Compound  Space group  Case  Functional  Remark  Result
La3Pt4Ge2  C2/m  -  GGA-PBEsol  -  density of states N(E) averaged over approximately EF ± 0.4 eV 0.674 states/eV per atom
Sr6Cu5AgZn6  P-6  -  HSE  -  density of states N(E) averaged over approximately EF ± 0.4 eV 0.493 states/eV per atom
LaBiRu2O6  Imm2  -  GGA-PBEsol  -  density of states N(E) averaged over approximately EF ± 0.4 eV 0.676 states/eV per atom; spin polarization P close to the Fermi level -24.20 %; largest single-site spin moment (m_max) 0.441 μB
Sr2Cu3O5  Cmmm  -  GGA-PBEsol  -  density of states N(E) averaged over approximately EF ± 0.4 eV 0.271 states/eV per atom
A15 V3Sn  -  -  HSE  -  density of states N(E) averaged over approximately EF ± 0.4 eV 0.866 states/eV per atom
Zr3TiAs4  P3m1  neutral As vacancy (site 2 of 4), 32-atom cell  GGA-PBEsol  -  density of states N(E) averaged over approximately EF ± 0.4 eV 0.457 states/eV per atom
Y17SbB36  R-3m  -  r²SCAN  -  density of states N(E) averaged over approximately EF ± 0.4 eV 0.265 states/eV per atom
La2PtAl6Si4  R-3m, no. 166  Sn_Si (site 1 of 2), on 1 of 16 sublattice sites  MS1  -  density of states N(E) averaged over approximately EF ± 0.4 eV 0.269 states/eV per atom
Mg2Rh  I4/mcm, no. 140  -  r2SCAN+SOC  -  density of states N(E) averaged over approximately EF ± 0.4 eV 0.397 states/eV per atom
Ba3Nb4O12  Im-3m, no. 229  K_Ba, on 1 of 6 sublattice sites  HISS  -  density of states N(E) averaged over approximately EF ± 0.4 eV 0.139 states/eV per atom
Cu2Ti3CrS8  R-3m, no. 166  N_S (next to 1 Cu and 3 Ti), on 1 of 16 sublattice sites  GGA-PBEsol  not the ground state  density of states N(E) averaged over approximately EF ± 0.4 eV 0.317 states/eV per atom; largest single-site spin moment (m_max) 2.510 μB
Ba6RhPd2Au  R3, no. 146  Pt_Rh, on 1 of 4 sublattice sites  GGA-PBEsol  -  density of states N(E) averaged over approximately EF ± 0.4 eV 0.613 states/eV per atom